DFT results

crystal; space group; method; result
Ir4La2GeP3; P-4m2; DFT-r2SCAN; heat of formation -1.0 eV/atom
PdPTe; Pbcn; r2SCAN+rVV10; heat of formation -0.3 eV/atom
NdMnSbO; P4/nmm; DFT-r2SCAN; "DOS effective mass m_d* of the conduction band 4.3 mₑ; CB effective density of states at 300 K 2.3e+20 per cm³; splitting between the lowest CB and the next like-spin CB 0.00 eV; hole effective mass m_p* 0.53 mₑ; m_dh* 2.8 mₑ; effective density of states in the valence band at 300 K 1.2e+20 per cm³"
Sn9Ca2Sr; P4/mmm; DFT-r2SCAN; "optical reflectivity R at 450 nm 81 %; optical reflectivity R at 550 nm 85 %; optical reflectivity R at 633 nm 84 %; optical reflectivity R at 650 nm 83 %"